## Sc substituting for Al at the Σ5 (210)[001] symmetric tilt grain boundary in L12 Al$_3$Sc, 0.89 solutes per nm² of boundary
DFT (PBEsol) results
remark: not checked against measurements
segregation energy from the same sort of site in bulk Al3Sc (negative if bound) (most stable site): -0.55 eV